DFT results

* substrate-free 1L 2H-WS$_2$ with one S adatom: HSE (remark: not checked against measurements) binding energy of the free neutral atom to the sheet (positive if bound) 1.52 eV
* amorphous In-Ga-Zn oxide (In:Ga:Zn = 1:1:2), O atom (neighbours Zn at 1.95 Å (which has 5 O), Zn at 1.99 Å (4 O), In at 2.10 Å (5 O), Zn at 2.12 Å (4 O)), defect-free, quenched sample 3, 1 eV broadening, energy scale calibrated to ZnO's measured peak: LAK with a full core hole on r2SCAN geometries (remark: not checked against measurements; a learned potential made the glass) O K-edge XAS peak cross-section (1st of 3 peaks) 1.18 Mb, X-ray absorption cross-section σ at the 2nd of 3 O K-edge peaks 0.50 Mb, maximum cross-section of the 3rd of 3 peaks in the O K-edge absorption spectrum 0.44 Mb